DFT results

DFT-HSE06 gives Bi substituting for Fe in Fe3Ge (space group Pm-3m) (8.33% Bi) a density of electronic states g(E) within roughly 0.4 eV on either side of the Fermi level of 0.285 states/eV per atom, a spin polarization near the Fermi level of -17.36 %, a total spin moment ms of the cell of 32.87 μB and a largest atomic spin magnetic moment of 3.150 μB.
SCAN+rVV10 predicts that CdHgZn2Te4 (space group I-4) has a hole eff. mass (directional harmonic avg.) of 0.135 m₀ and an alloy formation enthalpy from the I-42d parent compounds HgZnTe2 and CdZnTe2 of 0.966 meV/atom.
DFT-r2SCAN gives CdK2O4Pb (space group P2/m, No. 10) an E_f of -1.41 eV per atom.
MACE-MPA-0 (machine-learned potential) predicts that PdZn5 (space group Amm2, No. 38) has a polycrystalline shear modulus in the Voigt-Reuss-Hill approximation of 31.11 GPa, a VRH-averaged elastic modulus E of 82.88 GPa, a Hill-averaged Poisson ratio of 0.332, a longitudinal acoustic velocity (polycrystalline average) of 3.890 km/s, a transverse acoustic velocity vT in polycrystalline form of 1.950 km/s and a Debye temperature from elastic constants of 266.1 K.